{"formula": "Pd7InSb2As2", "sg": "C2/m", "case": "(100) surface, 8.1 Å film", "xc": "HSE", "vacuum work function [eV]": 4.54}
{"formula": "(110)-oriented Y4IrAg3 surface", "sg": "P4/mmm", "case": "4.9 Å thick film", "xc": "HSE", "vacuum work function [eV]": 3.10}
{"formula": "(110)-oriented TiTaNb2N4 surface", "sg": "P4mm", "case": "8.6 Å thick film", "xc": "r2SCAN+D3(BJ)-ATM", "vacuum work function [eV]": 2.86}
{"formula": "La5RuTe4", "case": "(001)-oriented slab, thickness ≈ 10 Å, indices referred to the ordered cell", "xc": "HSE", "vacuum work function [eV]": 3.32}
{"formula": "(010)-oriented Ti2WCu4Al surface", "sg": "P21/m", "case": "6.7 Å thick film", "xc": "HSE", "vacuum work function [eV]": 3.79}
{"formula": "WPtNi2", "sg": "I-4m2", "case": "(100) surface, 3.6 Å film", "xc": "GGA-PBEsol", "vacuum work function [eV]": 5.22}
{"formula": "(110)-oriented ZrAlMoN3 surface", "sg": "I4mm", "case": "8.6 Å thick film", "xc": "r²SCAN", "vacuum work function [eV]": 2.92}
{"formula": "(010)-oriented PtPdIn surface", "sg": "C2/m", "case": "8.2 Å thick film", "xc": "r²SCAN", "vacuum work function [eV]": 4.64}
{"formula": "(10-11)-oriented hcp Ag surface", "case": "4.4 Å thick film", "experiment": "Ag (phase not stated): work function = 4.26 eV (relatively uncertain, photoemission)", "xc": "r²SCAN", "vacuum work function [eV]": 4.49}
{"formula": "(010)-oriented NiTi surface", "sg": "Pnma", "case": "8.1 Å thick film", "xc": "LDA", "vacuum work function [eV]": 4.55}
{"formula": "PrRh2Si2", "sg": "I4/mmm", "case": "(100) surface, 6.1 Å film", "xc": "PBEsol+U+SOC", "vacuum work function [eV]": 4.01}
{"formula": "(11-20)-oriented RuCoCu2Al6 surface", "sg": "P3m1", "case": "8.2 Å thick film", "xc": "WC", "vacuum work function [eV]": 4.44}
{"formula": "SrScP", "case": "(100)-oriented slab, film thickness ~10 Å, plane indexed on the ordered lattice, Sn replacing the outermost Sc atoms", "xc": "vdW-DF3-opt1", "vacuum work function [eV]": 3.45}
{"formula": "(110)-oriented NbRuCu surface", "sg": "I4mm", "case": "4.6 Å thick film", "xc": "BEEF-vdW", "vacuum work function [eV]": 4.78}
{"formula": "(100)-oriented BaCaSb surface", "sg": "P4/nmm", "case": "12.3 Å thick film", "xc": "vdW-DF2", "vacuum work function [eV]": 3.07}
{"formula": "(100)-oriented BaAu2ZnIn surface", "sg": "I-4m2", "case": "9.0 Å thick film", "xc": "GGA-PBEsol", "vacuum work function [eV]": 3.36}